Calculated properties

With PBEsol, with HSE06's band energies, we obtain for Al₂InSb₃ (space group P3m1) (carriers: holes) a hole mobility μ_h along the most favorable axis, calculated with full matrix elements of 1200 cm²/Vs, a μ_p in the basal plane of a uniaxial (tetragonal, trigonal or hexagonal) crystal of 1200 cm²/Vs, a hole mobility parallel to the c axis of a uniaxial crystal of 200 cm²/Vs, a weighted hole mobility μ(m*_DOS/m_e)^(3/2) of 140 cm²/Vs, a τ_m (holes) of 120 fs and a magnitude of the Seebeck coefficient at a hole concentration of 10¹⁸ cm⁻³ in that model of 290 μV/K. Calculations on Bi₂OS₂ (space group P4/nmm) (carriers: holes) with PBEsol, with HSE06's band energies yield a hole mobility μ_h along the most favorable axis, calculated with full matrix elements of 220 cm²/Vs, a μ_p in the basal plane of a uniaxial (tetragonal, trigonal or hexagonal) crystal of 220 cm²/Vs, a hole mobility parallel to the c axis of a uniaxial crystal of 5 cm²/Vs, a weighted hole mobility μ_w,h of 260 cm²/Vs, a τ_m (holes) of 22 fs and a magnitude of the Seebeck coefficient at a hole concentration of 10¹⁸ cm⁻³ in that model of 470 μV/K. Calculations on MoS₂ (space group P6₃/mmc) (carriers: holes) with PBEsol, with HSE06's band energies yield a hole mobility μ_h along the most favorable axis, calculated with full matrix elements of 550 cm²/Vs, a mobility of holes parallel to the basal plane of 550 cm²/Vs, a hole mobility parallel to the c axis of a uniaxial crystal of 250 cm²/Vs, a weighted hole mobility μ(m*_DOS/m_e)^(3/2) of 230 cm²/Vs, a τ_m (holes) of 170 fs and a magnitude of the Seebeck coefficient at a hole concentration of 10¹⁸ cm⁻³ in that model of 390 μV/K. With PBEsol, with HSE06's band energies, we obtain for 3C-SiC (space group F-43m) (carriers: holes) a hole mobility μ_h along the most favorable axis, calculated with full matrix elements of 180 cm²/Vs, a weighted hole mobility μ(m*_DOS/m_e)^(3/2) of 860 cm²/Vs, a τ_m (holes) of 71 fs, a magnitude of the Seebeck coefficient at a hole concentration of 10¹⁸ cm⁻³ in that model of 590 μV/K, an acoustic-phonon contribution to the hole resistivity, to the nearest 5% of 70 % and a HSE06 valence-band density-of-states mass of 2.82 m_0. With PBEsol, with HSE06's band energies, we obtain for AgTmPo₂ (space group P-3m1) (carriers: holes) a hole mobility μ_h along the most favorable axis, calculated with full matrix elements of 250 cm²/Vs, a μ_p in the basal plane of a uniaxial (tetragonal, trigonal or hexagonal) crystal of 250 cm²/Vs, a hole mobility parallel to the c axis of a uniaxial crystal of 110 cm²/Vs, a weighted hole mobility μ(m*_DOS/m_e)^(3/2) of 89 cm²/Vs, a τ_m (holes) of 31 fs and a magnitude of the Seebeck coefficient at a hole concentration of 10¹⁸ cm⁻³ in that model of 420 μV/K. Calculations on PrCsS₂ (space group R-3m) with PBEsol, with HSE06's band energies yield a hole mobility μ_h along the most favorable axis, calculated with full matrix elements of 14 cm²/Vs, a magnitude of the Seebeck coefficient at a hole concentration of 10¹⁸ cm⁻³ in that model of 550 μV/K, a HSE06 valence-band density-of-states mass of 1.91 m_0, a μ_n in the basal plane of a hexagonal, trigonal or tetragonal structure of 50 cm²/Vs, a μ(m*_DOS/m_0)^(3/2) for electrons of 60 cm²/Vs and a weighted hole mobility μ(m*_DOS/m_e)^(3/2) of 28 cm²/Vs. Calculations on ordered In₀.₅Al₀.₅Te (space group P6₃mc) (carriers: holes) with PBEsol, with HSE06's band energies yield a hole mobility μ_h along the most favorable axis, calculated with full matrix elements of 360 cm²/Vs, a μ_p in the basal plane of a uniaxial (tetragonal, trigonal or hexagonal) crystal of 110 cm²/Vs, a hole mobility parallel to the c axis of a uniaxial crystal of 360 cm²/Vs, a weighted hole mobility μ(m*_DOS/m_e)^(3/2) of 62 cm²/Vs, a τ_m (holes) of 38 fs and a magnitude of the Seebeck coefficient at a hole concentration of 10¹⁸ cm⁻³ in that model of 360 μV/K. Calculations on ordered In₀.₅Al₀.₅Sb (space group I-42d) (carriers: holes) with PBEsol, with HSE06's band energies yield a hole mobility μ_h along the most favorable axis, calculated with full matrix elements of 500 cm²/Vs, a μ_p in the basal plane of a uniaxial (tetragonal, trigonal or hexagonal) crystal of 500 cm²/Vs, a hole mobility parallel to the c axis of a uniaxial crystal of 500 cm²/Vs, a weighted hole mobility μ(m*_DOS/m_e)^(3/2) of 170 cm²/Vs, a τ_m (holes) of 100 fs and a magnitude of the Seebeck coefficient at a hole concentration of 10¹⁸ cm⁻³ in that model of 380 μV/K. With PBEsol, with HSE06's band energies, we obtain for AgSe (space group Pa-3) (carriers: holes) a hole mobility μ_h along the most favorable axis, calculated with full matrix elements of 3 cm²/Vs, a weighted hole mobility μ(m*_DOS/m_e)^(3/2) of 85 cm²/Vs, a τ_m (holes) of 3 fs, a magnitude of the Seebeck coefficient at a hole concentration of 10¹⁸ cm⁻³ in that model of 710 μV/K, an acoustic-phonon contribution to the hole resistivity, to the nearest 5% of 25 % and a HSE06 valence-band density-of-states mass of 10.14 m_0. Calculations on WTeSe (space group P6₃mc) (carriers: holes) with PBEsol, with HSE06's band energies yield a hole mobility μ_h along the most favorable axis, calculated with full matrix elements of 410 cm²/Vs, a mobility of holes parallel to the basal plane of 410 cm²/Vs, a hole mobility parallel to the c axis of a uniaxial crystal of 180 cm²/Vs, a weighted hole mobility μ(m*_DOS/m_e)^(3/2) of 220 cm²/Vs, a τ_m (holes) of 140 fs and a magnitude of the Seebeck coefficient at a hole concentration of 10¹⁸ cm⁻³ in that model of 420 μV/K. With PBEsol, with HSE06's band energies, we obtain for HfZnCu₂Te₄ (space group P-42m) (carriers: holes) a hole mobility μ_h along the most favorable axis, calculated with full matrix elements of 350 cm²/Vs, a μ_p in the basal plane of a uniaxial (tetragonal, trigonal or hexagonal) crystal of 350 cm²/Vs, a hole mobility parallel to the c axis of a uniaxial crystal of 96 cm²/Vs, a weighted hole mobility μ(m*_DOS/m_e)^(3/2) of 110 cm²/Vs, a τ_m (holes) of 77 fs and a magnitude of the Seebeck coefficient at a hole concentration of 10¹⁸ cm⁻³ in that model of 380 μV/K. With PBEsol, with HSE06's band energies, we obtain for Bi₂O₂S (space group Pnnm) (carriers: holes) a hole mobility μ_h along the most favorable axis, calculated with full matrix elements of 39 cm²/Vs, a weighted hole mobility μ_w,h of 82 cm²/Vs, a τ_m (holes) of 10 fs, a magnitude of the Seebeck coefficient at a hole concentration of 10¹⁸ cm⁻³ in that model of 540 μV/K, an acoustic-phonon contribution to the hole resistivity, to the nearest 5% of 0.00 % and a HSE06 valence-band density-of-states mass of 2.73 m_0. Calculations on BeTe (space group F-43m) (carriers: holes) with PBEsol, with HSE06's band energies yield a hole mobility μ_h along the most favorable axis, calculated with full matrix elements of 500 cm²/Vs, a weighted hole mobility μ(m*_DOS/m_e)^(3/2) of 260 cm²/Vs, a τ_m (holes) of 110 fs, a magnitude of the Seebeck coefficient at a hole concentration of 10¹⁸ cm⁻³ in that model of 380 μV/K, an acoustic-phonon contribution to the hole resistivity, to the nearest 5% of 30 % and a HSE06 valence-band density-of-states mass of 0.64 m_0. With PBEsol, with HSE06's band energies, we obtain for chalcopyrite BeSiN₂ (carriers: holes) a hole mobility μ_h along the most favorable axis, calculated with full matrix elements of 79 cm²/Vs, a μ_p in the basal plane of a uniaxial (tetragonal, trigonal or hexagonal) crystal of 74 cm²/Vs, a hole mobility parallel to the c axis of a uniaxial crystal of 79 cm²/Vs, a weighted hole mobility μ(m*_DOS/m_e)^(3/2) of 620 cm²/Vs, a τ_m (holes) of 47 fs and a magnitude of the Seebeck coefficient at a hole concentration of 10¹⁸ cm⁻³ in that model of 650 μV/K. With PBEsol, with HSE06's band energies, we obtain for ordered W₀.₅Mo₀.₅S₂ (space group Pmma) (carriers: holes) a hole mobility μ_h along the most favorable axis, calculated with full matrix elements of 17 cm²/Vs, a weighted hole mobility μ(m*_DOS/m_e)^(3/2) of 6 cm²/Vs, a τ_m (holes) of 4 fs, a magnitude of the Seebeck coefficient at a hole concentration of 10¹⁸ cm⁻³ in that model of 390 μV/K, an acoustic-phonon contribution to the hole resistivity, to the nearest 5% of 95 % and a HSE06 valence-band density-of-states mass of 0.68 m_0. With PBEsol, with HSE06's band energies, we obtain for Rb4Au3Cl (space group Im-3m) (carriers: holes) a hole mobility μ_h along the most favorable axis, calculated with full matrix elements of 100 cm²/Vs, a weighted hole mobility μ(m*_DOS/m_e)^(3/2) of 10 cm²/Vs, a τ_m (holes) of 14 fs, a magnitude of the Seebeck coefficient at a hole concentration of 10¹⁸ cm⁻³ in that model of 300 μV/K, an acoustic-phonon contribution to the hole resistivity, to the nearest 5% of 0.00 % and a HSE06 valence-band density-of-states mass of 0.21 m_0.